First-principles data

r²SCAN gives Rb$_{3}$NiGe$_{2}$O$_{7}$ [C2/c, no. 15] a maximum local spin moment of 1.950 Bohr magnetons.
PBE predicts that BaSrZr$_{2}$S$_{6}$ [P$\bar{6}$m2, no. 187] (at a pressure of 2 GPa) has a lattice parameter a of 6.747 Å, a cell parameter along the c axis of 6.162 Å, a mass density of 4.099 g/cc, a mean nearest-neighbour (NN) spacing of 2.712 Å, a shortest bond length from Ba to its first coordination sphere of 3.375 Å and a maximum first-shell Ba–neighbour separation r$_{max}$ of 3.604 Å.
PBEsol gives TiNbO$_{4}$ [P$\bar{4}$m2, no. 115] (at a pressure of 6 GPa) a mean density of states in a window of roughly ±0.2 eV centred on E$_{F}$ of 0.706 states/eV per atom, a spin polarization near E$_{F}$ of 83.46 % and a maximum local spin moment of 0.346 Bohr magnetons.
PBE predicts that CoNiIn [P3m1, no. 156] has a magnetic moment per atom of 0.39 μB/atom.
PBEsol predicts that Cu6TaVSe8 [P-4m2] has a lattice parameter a of 7.861 Å, a cell parameter along the c axis of 5.560 Å, a mass density of 6.016 g/cc, a mean nearest-neighbour (NN) spacing of 2.388 Å, a shortest bond length from Cu to its first coordination sphere of 2.377 Å and a maximum first-shell Cu–neighbour separation r$_{max}$ of 2.431 Å.
Experimentally, LiCl (cubic, Fm-3m) at ambient pressure has a density of 2.07 g/cm³ (298 K). Experimentally, LiCl (rock salt, Fm-3m) at ambient pressure has a = 5.143 Å (X-ray diffraction). r²SCAN predicts that B1 lithium chloride (at a pressure of 3 GPa) has a lattice parameter a of 4.973 Å, a mass density of 2.289 g/cc, a mean nearest-neighbour (NN) spacing of 2.487 Å, a shortest bond length from Li to its first coordination sphere of 2.487 Å, a maximum first-shell Li–neighbour separation r$_{max}$ of 2.487 Å and a volumetric strain of -6.793 %.
RPBE gives ordered W$_{0.25}$Mo$_{0.75}$O$_{2}$ [Cmmm, no. 65] a mean density of states in a window of roughly ±0.4 eV centred on E$_{F}$ of 0.326 states/eV per atom.
PBEsol gives an isolated sheet of TaWSe$_{4}$ a lattice parameter a of 3.357 Å, a b of 5.813 Å, a mean nearest-neighbour (NN) spacing of 2.542 Å and an out-of-plane distance between the outermost atoms of 3.386 Å.
r²SCAN gives FeSi-type osmium monosilicide [P2$_{1}$3, no. 198] a m$_{h}$* (harmonic average over directions) of 0.969 m_e.
r²SCAN+D3(BJ) gives In$_{2}$PI [R3m, no. 160] a theoretical smallest valence-to-conduction band gap at the same k-point of 1.368 eV.
rVV10 predicts that Ge2Y2Te5 [P-3m1] (+1.5% biaxial strain in the (0001) plane) (remark: without LO-TO splitting) has a top zone-centre optical mode of 175 cm-1.
LDA predicts that Ge$_{8}$Si$_{7}$C [Cm, no. 8] (at a pressure of 6 GPa) has a V/N of 18.3 Å³/atom.
Measurements on Hf0.5Ti0.5O2 (orthorhombic, Pbcn) find an optical gap of 3.42 eV (film, annealed, indirect allowed transition, XPS Hf:Ti 0.38:0.62, optical absorption). PBEsol predicts that ordered Hf$_{0.5}$Ti$_{0.5}$O$_{2}$ [P$\bar{4}$2$_{1}$m, no. 113] has a theoretical band-gap energy of 2.27 eV.
r²SCAN gives SnGeO4 [Cmmm] (+1.2% uniaxial strain along [010]) a wavenumber of the lowest-lying optical phonon at the Brillouin zone centre (negative if imaginary) of 135.4 cm-1.
PET-OMat-S (machine-learned potential) predicts that Ge3C [R3m] has an E$_{f}$ of 0.55 eV/atom.
LDA (VWN) predicts that ordered Mg$_{0.5}$Zn$_{0.5}$Cl$_{2}$ [P2/m, no. 10] has a theoretical band-gap energy of 3.97 eV.
revPBE predicts that ZnNi2O4 [Fd-3m] (spins alternating (001) planes) has a magnetic moment per atom of 0.00 μB/atom.
PBE gives ZrPtSb$_{2}$Cl$_{2}$ [P2/m, no. 10] (lattice fixed to that of ZrPtAs$_{2}$Cl$_{2}$) (remark: doubtful) a mean density of states in a window of roughly ±0.2 eV centred on E$_{F}$ of 0.278 states/eV per atom.
SevenNet-l3i5 (machine-learned potential) gives Na$_{3}$CoO$_{3}$ [I$\bar{4}$3m, no. 217] (uniaxially strained by -2.25% along [001], zero transverse strain) an energy difference ΔE with respect to the unstrained lattice of 1.834 meV atom⁻¹ and a uniaxial stress σ (positive in tension) of -1.717 GPa.
PET-OMat-S (machine-learned potential) predicts that In$_{2}$GaAlSb$_{4}$ [Cm, no. 8] has a wavenumber of the lowest-lying optical phonon at the Brillouin zone centre (negative if imaginary) of 33.22 cm-1.
SevenNet-l3i5 (machine-learned potential) predicts that Fe$_{3}$AuNi$_{8}$ [Pmmm, no. 47] has a V/N of 11.7 Å³/atom.
PBEsol gives In$_{4}$PAs$_{2}$Sb [Amm2, no. 38] a V/N of 29.0 Å³/atom.
PBE gives RbSrLaTeO6 [F-43m] (+1.6% biaxial strain in the (111) plane, other dimensions held) (remark: doubtful: the cells may differ in a second way, such as a distortion that only some of them made, so their differences needn't come from the stated change) a theoretical smallest valence-to-conduction band gap at the same k-point of 2.867 eV.
PBEsol predicts that Nb$_{3}$C$_{2}$ [P6$_{3}$/mmc, no. 194] has a mean density of states in a window of roughly ±0.2 eV centred on E$_{F}$ of 0.680 states/eV per atom.